First-principles data

We ran r2SCAN on the (C<sub>O</sub>–H<sub>i</sub>) defect complex in corundum (aluminium oxide) (charge +3, C1 symmetry, local vibrational mode: the 4th highest of 4) (remark: its lab check passed, but had no case like this) and found that its harmonic vibrational frequency shift on substituting ¹³C for the defect's ¹²C is -21.6 cm⁻¹ and its Δω<sub>harm</sub> (¹⁶O → ¹⁸O at an O site 1.47 Å from the defect C) is -10.9 cm⁻¹. When the first transition state in the aqueous cleavage of the Si-O bond of Si(OPO(OH)2)(OSiH3)2-OSiH3 (a cluster model of SiO2) by HF with H3O⁺ (3 further explicit waters, etchant at 1 mol/L, its parts already together, associative path; at this point: Si-F forms and H transfer) is calculated with B3LYP-D4/C-PCM, the Si–O(leaving group) distance is 1.686 Å, the imaginary frequency magnitude is 177 cm⁻¹, the forming Si–F bond distance is 2.257 Å and the ∠(incoming group···central atom–leaving group) is 178 degrees. When a C atom (bonded to H, N and C; one of 2 alike) of intact adsorbed pyridine on bare Cu(111) (coverage 1.14 per nm²) is calculated with r²SCAN ΔSCF on r²SCAN+rVV10 geometries (remark: not checked against measurements), the core-level C 1s binding-energy shift (relative to C bonded to H, N and C in gaseous pyridine, after adding the adsorbate-free surface's work function) is -1.15 eV, the initial-state part of the C 1s shift (relative to C bonded to H, N and C in gaseous pyridine, after adding the adsorbate-free surface's work function) is 1.75 eV and the final-state (screening) part of the C 1s shift (relative to C bonded to H, N and C in gaseous pyridine, after adding the adsorbate-free surface's work function) is -2.90 eV. When the dissociative (e,2e) reaction of gas-phase ZnCl(NH<sub>2</sub>) leading to neutral Zn(NH<sub>2</sub>) and the Cl⁺ ion is calculated with B2GP-PLYP-D3(BJ)//ωB97X-D3(BJ) (remark: not checked against measurements), the reaction threshold energy from thermochemistry at 0 K is 17.41 eV. We ran r²SCAN+rVV10 on ZrO<sub>2</sub> in the tetragonal P42/nmc structure with Ga replacing 6.25% of the cations, charge-balanced by vacancies on 1.56% of the O sites (clamped to the polar phase's (001) plane at -3% biaxial strain, in its own lowest orientation, one quasi-random Zr30Ga2O63 cell) (remark: not checked against measurements) and found that its smallest pseudocubic lattice constant is 4.899 Å, its intermediate axis length of the pseudocubic unit cell is 5.103 Å and its largest of the three pseudocubic cell lengths is 5.243 Å. When the unimolecular decomposition of WI<sub>6</sub>(g) to WI<sub>5</sub>(g) and I(g) is calculated with PBE0-D3(BJ)//ωB97X-D3(BJ) (remark: not checked against measurements; the neutral has a lower form), the dissociation energy at 0 K is 0.82 eV. When an O atom (bonded to 1 In and 3 Zn; 2.75 Å from the defect) at an O vacancy holding one H (charge -1; as H on metal; the missing O was bonded to 1 In and 3 Zn; nearest metals Zn at 1.8 Å, Zn at 2.2 Å, In at 2.3 Å, Zn at 2.5 Å and Zn at 3.1 Å) in amorphous In-Zn oxide (In:Zn = 1:5) is calculated with LAK on r²SCAN geometries (remark: such values missed their lab check; a learned potential made the glass; it may ionize in a larger cell; metals trap two of the electrons, and in HSE06 such forms are almost never as stable as charge +1), the NQCC C_Q for ¹⁷O is 3.63 MHz. When an O atom (neighbours Ga at 1.92 Å (which has 4 O), In at 2.19 Å (3 O), In at 2.34 Å (5 O), In at 2.40 Å (6 O); 2.75 Å from the defect) at an O vacancy holding one H (charge 0; as H on metal; the missing O was bonded to 2 In and 2 Zn; nearest metals Zn at 1.9 Å, In at 2.0 Å, In at 2.5 Å, Zn at 2.8 Å and In at 3.5 Å) in a-InGaZnO<sub>4</sub> (cooling rate 270 K/ps) is calculated with LAK on r²SCAN geometries (remark: a learned potential made the glass; this form is never the stable one in HSE06), the atomic s spin population ρ<sub>s</sub> in the PAW sphere is 0.004 electrons and the p contribution to the atom's net spin in its projector augmented-wave (PAW) sphere is 0.054 electrons. When the surface reaction N<sub>2</sub>H<sub>4</sub>* + O* ⟶ NH<sub>2</sub>NH* + OH* on the Mo(321) slab is calculated with rev-vdW-DF2 (remark: not checked against measurements), the surface reaction energy ΔE, each adsorbate in its own cell is -0.36 eV. We ran HSE06+D3(BJ)//r²SCAN+rVV10 on an In adatom on bare AlN(10-10) (unreacted with the surface) (remark: the same calculation in r2SCAN+rVV10 missed its lab check; the program warned about an electronic state) and found that its adatom adsorption energy vs. free atom, sign chosen so that positive means bound is 2.23 eV. We ran PBEsol ΔSCF on r²SCAN+rVV10 geometries on a Ti atom (bonded to 4 I, and to O and 2 Ru of the surface) of intact adsorbed TiI4 on Ru(0001), with a quarter layer of O in hcp hollows (2×2) (coverage 0.99 per nm²) (remark: not checked against measurements; partly dissociated, with a bond stretched by over 18%; at best metastable, as a reacted form is lower; a bond of the surface opens; less sure for a transition metal in a compound) and found that its core-level Ti 2p3/2 binding-energy shift (relative to Ti bonded to 4 I in gaseous titanium tetraiodide, after adding the adsorbate-free surface's work function) is -2.69 eV. We ran HSE06 on the (v<sub>O</sub>–v<sub>O</sub>) defect complex in cubic scandium(III) oxide [Ia-3] (in its lowest form at each charge) (remark: not checked against measurements) and found that its relaxation volume for q = +1, E<sub>F</sub> at the VBM is 0.6 Å³ and its Ω<sub>rel</sub> for q = +1 with E<sub>F</sub> at the conduction-band minimum is 1.9 Å³.